Calculated properties

## single Ni atom adsorbed on the Ru(0001) surface at a biaxial tensile strain of 1.5%
transition-state theory on r2SCAN+rVV10 results
remark: not checked against measurements
k_hop per path along the easiest direction (T = 25 °C): 2.8e+07 s⁻¹
k_hop per path along the easiest direction (T = 100 °C): 3e+08 s⁻¹
k_hop per path along the easiest direction (T = 250 °C): 4.5e+09 s⁻¹
k_hop per path along the easiest direction (T = 400 °C): 2e+10 s⁻¹

## single Co atom adsorbed on the Ti(0001) surface at a biaxial tensile strain of 3%
transition-state theory on r2SCAN+rVV10 with PBEsol's prefactor results
remark: not checked against measurements; the adatom is metastable, as it's lower once it enters or rearranges the surface; functionals disagree on its spin; only a scale, as the barrier is under 3 kT
k_hop per path along the easiest direction (T = 25 °C): 2.9e+11 s⁻¹
k_hop per path along the easiest direction (T = 100 °C): 4.7e+11 s⁻¹
k_hop per path along the easiest direction (T = 250 °C): 8.1e+11 s⁻¹
k_hop per path along the easiest direction (T = 400 °C): 1.1e+12 s⁻¹